{"formula": "Ti3N2", "sg": "C2/m", "xc": "r2SCAN", "cell volume per atom [Å³/atom]": 11}
{"formula": "GaAsO4", "sg": "P2/c", "xc": "r2SCAN+rVV10", "ΔEf [eV atom⁻¹]": -1.7, "measured": "GaAsO4 (P3121): formation enthalpy = -240.6 kcal/mol (298 K)"}
{"formula": "TiTaNbMo2Tc2", "sg": "R3m", "xc": "r2SCAN", "ΔEf [eV atom⁻¹]": -0.4}
{"formula": "Ni4MnGe3O12", "sg": "R-3", "xc": "r2SCAN+U", "bulk modulus K [GPa]": 213}